Task: estimate the vdW-DF-cx result for RbGeH3 (R3m).
Answer: computed band-gap energy 1.7 eV

Task: estimate the LDA result for Si₂CGe (#31) (+2.4% [010] uniaxial strain, lateral dimensions fixed).
Answer: computed band-gap energy 0.0 eV

Q: What does r2SCAN give for HfNb2 (Cmcm)?
A: The computed band-gap energy is 0.0 eV.

Task: estimate the SOGGA11-X result for ordered Sr₀.₅Ca₀.₅S (#166).
Answer: computed band-gap energy 5.3 eV

Q: What does HSE06 give for BaTeSeS (#25)?
A: The computed band-gap energy is 0.0 eV.

Q: What does HISS give for ordered Cd₀.₅Hg₀.₅Se₀.₂₅S₀.₇₅ (#5)?
A: The computed band-gap energy is 1.5 eV.

Q: What does PBEsol give for ordered AgI₀.₂₅Cl₀.₂₅Br₀.₅ (#82)?
A: The computed band-gap energy is 1.0 eV.

Q: What does RS-DDH give for ordered SrS₀.₅Se₀.₅ (#123) (biaxially strained by -0.75% in the (110) plane)?
A: The computed band-gap energy is 3.6 eV.